Calculated properties

Formula & measured & Functional & Remark & Result \\
\hline
In(101) on HfSiO4(101) (zircon structure) & - & r2SCAN+rVV10 & this method failed a lab check: a work of adhesion's change between two substrates & ideal work of separation (W_sep) 0.91 J m-2; adhesion work (no more than twice the surface energy of the metal) 0.91 J m-2 \\
RhSn on Si(001) & - & r2SCAN with HSE06 band edges & this method failed its lab check & electron injection barrier 0.64 eV; hole injection barrier 0.48 eV \\
SiO2(amorphous)/HfO2(largely crystalline) with a layer of 75% Ba–25% La mixed oxide & - & r2SCAN meta-GGA & a learned potential made the glass & ΔV_T -1.266 V; increase in stack thickness 3.085 angstrom; ΔE per cation vs. crystalline oxide -1.211 eV \\
Al0.625Ga0.375As0.75Sb0.25–Al0.75Ga0.25As0.375Sb0.625 heterointerface (substrate: InP(001)) & - & HSE06 with spin–orbit coupling & - & ΔE_c (Al0.75Ga0.25As0.375Sb0.625 relative to Al0.625Ga0.375As0.75Sb0.25) 0.130 eV; ΔE_v (Al0.625Ga0.375As0.75Sb0.25 relative to Al0.75Ga0.25As0.375Sb0.625) -0.190 eV; theoretical band gap E_g of Al0.625Ga0.375As0.75Sb0.25 1.469 eV; theoretical band gap E_g of Al0.75Ga0.25As0.375Sb0.625 1.409 eV \\
F-43m BN(100) on Pnma LaBO3(101) & - & r2SCAN+rVV10 & - & separation work 1.65 J m-2; minimum distance across the interface d_min 1.43 angstrom; interface dipole potential step ΔV 1.72 eV \\
P41212 Ti5Si4(001) on Fm-3m SrPo(100) & - & r2SCAN+rVV10 & - & minimum distance across the interface d_min 2.76 angstrom; interface dipole potential step ΔV 0.35 eV \\
CdTe(001) contacted by TiPt8 & - & r2SCAN meta-GGA & - & interfacial energy per unit area (γ_int) 0.92 J m-2 \\
Rh(111) deposited on graphite-structured C(0001) & Rh on C (graphite): work of adhesion = 3.185 J/m² (2273 K, liquid metal, carbon-free melt, non-equilibrium contact) & r2SCAN+rVV10 & this method failed its lab check & ideal work of separation (W_sep) 0.72 J m-2; adhesion work (no more than twice the surface energy of the metal) 0.72 J m-2; Young contact angle θ_Y 137 deg \\